First-principles data

formula; symmetry; case; method; result
gadolinium hexaboride (GdB6); Pm-3m, #221; -; r2SCAN; "interband ε2 at 3 eV 4.5; interband ε2 at 5 eV 8.2"
Cl4InKRb2; P2/m, #10; -; r²SCAN+rVV10; formation energy -1.94 eV/atom
B2Ni2Sm; C2/c, #15; -; r2SCAN; "single-crystal elastic constant C44 81.4 GPa; single-crystal elastic constant C55 83.1 GPa; single-crystal elastic constant C66 61.7 GPa; single-crystal elastic constant C15 0.1 GPa; single-crystal elastic constant C25 -16.0 GPa; single-crystal elastic constant C35 9.5 GPa"
Al2BaZn; R3m, #160; -; r2SCAN; cell volume per atom 26.1 Å3/atom
BiCa2Pd6; C2/m, #12; -; r2SCAN; density of states at the Fermi energy 0.48 per eV per atom
Ga8Ir3La3; Immm, #71; 193Ir Mössbauer spectrum; r2SCAN; average isomer shift relative to Ir metal -0.16 mm/s
La6Mg5Sn; Cmmm, #65; -; r2SCAN; "G 20.9 GPa; elastic modulus (E) 52.8 GPa; ν 0.26; ρ 4.74 g cm⁻³; K 37.2 GPa; universal anisotropy index A^U 2.8"
Ag4MgSr2Zn3; P-4m2, #115; -; r2SCAN; "interband ε2 at 3 eV 2.7; interband ε2 at 5 eV 2.9"
B4CrNb; Immm, #71; -; r2SCAN; "average QTAIM atomic volume of Nb 11.1 Å^3; average QTAIM atomic volume of Cr 8.9 Å^3; average QTAIM atomic volume of B 8.1 Å^3"
C28H34CdN6O10; P-1; -; r²SCAN+rVV10; formation energy -0.36 eV/atom
Fe2Pd6Ti; Fmmm, #69; -; r2SCAN; "ωp 4.10 eV; root-mean-square Fermi velocity 4.51 ×10⁵ m/s; ρλ 15.2 ×10⁻¹⁶ Ω m²; minimum plasma frequency 3.83 eV; ħω_p (max) 4.52 eV; ρ × λ (best axis) 12.9 ×10⁻¹⁶ Ω m²"
AuHfZr; P4/mmm, #123; -; r2SCAN; "interband ε2 at 0.5 eV 46; interband ε2 at 0.75 eV 52; interband ε2 at 1 eV 32; interband ε2 at 1.25 eV 24; interband ε2 at 1.5 eV 28; interband ε2 at 2 eV 22"